At the B3LYP-D4/C-PCM level, the intermediate in the aqueous cleavage of the Y-O bond of YCl2(H2O)-OY(OH)2(H2O) (a cluster model of Y2O3) by HF (3 further explicit waters, etchant at 1 mol/L, a path on which the metal first binds the new group; at this point: with the bond whole and a new group other than water on the metal) shows a Y-O distance (bond to the leaving group) of 2.242 Å, a Y-F distance (new bond) of 2.143 Å and an angle between the new bond and the bond to the leaving group of 95 degrees.
According to B3LYP-D4/C-PCM, the second intermediate in the aqueous cleavage of the Y-O bond of Y(OH)2(H2O)-OSi(OH)3 (a cluster model of a silicate of Y) by H3PO4 (3 further explicit waters, etchant at 1 mol/L, a path on which the metal first binds the new group; at this point: with the bond whole and a new group other than water on the metal) has a Y-O distance (bond to the leaving group) of 2.188 Å.